A kink in the {100}-microfaceted close-packed step (A step) on the (111) surface of cubic copper in Fm-3m (derived from the unreconstructed high-index (9 7 13) face with one kink every 6.3 Å and 8.5 Å wide terraces) was studied in RPBE on rescaled PBEsol geometries (remark: the same calculation in r2SCAN+rVV10 missed its lab check), where its average thermal kink spacing estimated at 25 °C for non-interacting kinks equals 11 nm.